Simulation summary

Task: estimate the SOGGA result for ScP in P63/mmc (started as NiAs type).
Answer: density of states within about 0.2 eV of the Fermi level 0.181 states/eV per atom and mean Fermi velocity 5.206 10⁵ m/s

Task: estimate the PBEsol result for tin ditelluride in I4/mcm, #140.
Answer: density of states within about 0.2 eV of the Fermi level 0.225 states/eV per atom, shear modulus (Hill average) 15.81 GPa, Young's modulus (Hill average) 42.43 GPa, elastic constant C11 64.11 GPa, elastic constant C12 54.04 GPa and elastic constant C13 33.12 GPa

Q: What does r²SCAN+rVV10 give for Rb2WBr2I4 in I4/mmm, #139 (remark: doubtful: a missing or small moment may come from starting with too little spin, or none)?
A: The density of states within about 0.2 eV of the Fermi level is 1.118 states/eV per atom.

Task: estimate the WC result for Hf2Ge in I4/mcm, #140 (-3% uniaxial strain along [110]) (remark: doubtful).
Answer: density of states within about 0.2 eV of the Fermi level 0.413 states/eV per atom

Q: What does r2SCAN give for MoAgCl6 in R-3, #148 (+2% uniaxial strain along [1-100])?
A: The density of states within about 0.2 eV of the Fermi level is 0.441 states/eV per atom, the spin polarisation near the Fermi level is 100 %, the largest spin moment on one atom is 0.864 μB, the energy relative to the unstrained cell is 0.105 meV/atom and the uniaxial stress, positive in tension is 0.355 GPa.

Q: What does PBEsol give for Co4PtNi in P-6m2, #187?
A: The density of states within about 0.2 eV of the Fermi level is 0.797 states/eV per atom, the spin polarisation near the Fermi level is -59.22 %, the largest spin moment on one atom is 1.734 μB and the orbital moment of the most magnetic element is 0.076 μB.

Task: estimate the PBEsol result for CoPd3 in R-3m, #166 (at 10 GPa).
Answer: density of states within about 0.2 eV of the Fermi level 1.047 states/eV per atom, mean Fermi velocity 3.643 10⁵ m/s, spin polarisation near the Fermi level -44.76 %, largest spin moment on one atom 1.972 μB and orbital moment of the most magnetic element 0.105 μB
In the lab, CoPd3 (phase not stated) at ambient pressure shows an ordered moment of 1.92 μB (for Co, neutron diffraction).

Task: estimate the HSE06 result for CaZr4N5 in I4/m, #87.
Answer: density of states within about 0.2 eV of the Fermi level 0.215 states/eV per atom

Task: estimate the WC result for CdScPdNi in F-43m, #216.
Answer: density of states within about 0.2 eV of the Fermi level 0.651 states/eV per atom, mean Fermi velocity 5.273 10⁵ m/s and elastic constant C12 134.3 GPa

Task: estimate the rev-vdW-DF2 result for CdI2-type zirconium ditelluride.
Answer: density of states within about 0.2 eV of the Fermi level 0.333 states/eV per atom and mean Fermi velocity 4.740 10⁵ m/s

Q: What does r2SCAN give for Pt2Cu2Mn in R-3m, #166 (on the lattice of Pt2Cu2Al)?
A: The density of states within about 0.2 eV of the Fermi level is 0.562 states/eV per atom, the spin polarisation near the Fermi level is -25.42 %, the shear modulus (Hill average) is 70.81 GPa, the Young's modulus (Hill average) is 188.6 GPa, the elastic constant C11 is 310.0 GPa and the elastic constant C12 is 136.0 GPa.

Task: estimate the PBEsol result for CrHgO2 in R-3m, #166 (on the lattice of CrZnO2).
Answer: density of states within about 0.2 eV of the Fermi level 0.292 states/eV per atom, mean Fermi velocity 4.132 10⁵ m/s, spin polarisation near the Fermi level 66.68 % and largest spin moment on one atom 2.463 μB

Task: estimate the r²SCAN+SOC result for Sr2CoO3H in Immm (remark: doubtful).
Answer: density of states within about 0.2 eV of the Fermi level 0.218 states/eV per atom, largest spin moment on one atom 1.735 μB and largest orbital moment on one atom, in size 0.088 μB

Q: What does PBEsol give for Au2CuBi in Fm-3m, #225?
A: The density of states within about 0.2 eV of the Fermi level is 0.496 states/eV per atom and the mean Fermi velocity is 8.243 10⁵ m/s.

Task: estimate the TM result for TaPt3 in Pm-3m, #221 (+2% biaxial strain in the (110) plane, other dimensions held).
Answer: density of states within about 0.2 eV of the Fermi level 1.310 states/eV per atom, mean Fermi velocity 2.409 10⁵ m/s, energy relative to the unstrained cell 23.06 meV/atom and mean in-plane stress, positive in tension 11.34 GPa

Task: estimate the r2SCAN result for Sc3Pd2GaSn3 in P-6, #174 (on the lattice of Sc3Pd2Al3Ga).
Answer: density of states within about 0.2 eV of the Fermi level 0.317 states/eV per atom